Simulation summary

corundum (aluminum(III) oxide), Hf_{Al} defect, charge state +1, free-carrier scattering neglected, directionally averaged by HSE06 (partly with r2SCAN force constants) + T-matrix and Boltzmann transport (remark: the same calculation in r2SCAN missed its lab check on dopants that give free carriers; the defect's scattering is probably a little low; may not be converged in the phonon mesh) → κL at 300 K with 1 × 10¹⁷ defects/cm³ 37.3 W/(m K), lattice thermal conductivity at 300 K for a defect concentration of 1 × 10¹⁸ cm⁻³ 36.9 W/(m K), lattice thermal conductivity κl (300 K, 1e19 defects/cm³) 34.4 W/(m K), lattice thermal conductivity at 300 K for a defect concentration of 1 × 10²⁰ cm⁻³ 25.4 W/(m K), κ_lat(300 K) at a defect concentration of 1×10²¹ cm⁻³ 10.8 W/(m K)
AlN (aluminium nitride), Ga_{Al} defect, neutral defect, directionally averaged by r2SCAN + T-matrix and Boltzmann transport (remark: this method missed its lab check) → κL at 300 K with 1 × 10¹⁷ defects/cm³ 344 W/(m K), lattice thermal conductivity at 300 K for a defect concentration of 1 × 10¹⁸ cm⁻³ 338 W/(m K), lattice thermal conductivity κl (300 K, 1e19 defects/cm³) 299 W/(m K), lattice thermal conductivity at 300 K for a defect concentration of 1 × 10²⁰ cm⁻³ 184 W/(m K), κ_lat(300 K) at a defect concentration of 1×10²¹ cm⁻³ 71.6 W/(m K)